Boltzmann equation in r2SCAN+U predicts that Ni$_2$Ge$_3$O$_8$ (R$\bar{3}$m, No. 166) (temperature: 600) (remark: without scattering by spins) has an isotropically averaged lattice contribution to the thermal conductivity at 600 K (DFT+U, r2SCAN functional) of 6.61 W/m-K, a lattice thermal conductivity along the least conductive direction at 600 K (BTE, r2SCAN+U) of 3.61 W/m-K and a lattice thermal conductivity anisotropy κ$_{max}$/κ$_{min}$ at 600 K (r2SCAN+U, BTE) of 2.25.